La6Al2NO (Fm-3m, #225) by r2SCAN meta-GGA => formation enthalpy -1.2 eV/atom
Pb3ZnSSe3 (Cm, #8) by r2SCAN meta-GGA => formation enthalpy -0.7 eV/atom